Computed values

Calculations on tetragonal MgAt₂ [#137] with HSE06+D3 (remark: without LO-TO splitting) yield a highest Γ-point phonon frequency of 303 cm^-1.
With PBEsol, we obtain for tetragonal BaHgAsH [#129] (remark: without LO-TO splitting) a highest Γ-point phonon frequency of 774 cm^-1.
Calculations on rhombohedral SrThBr₆ [#148] ((0001) in-plane biaxial strain of +2%) with r2SCAN (remark: without LO-TO splitting) yield a highest Γ-point phonon frequency of 186 cm^-1.
Calculations on orthorhombic Cs₃TaO₂S₂ [#44] (under 1.5 GPa) with PBEsol (remark: without LO-TO splitting) yield a highest Γ-point phonon frequency of 845 cm^-1.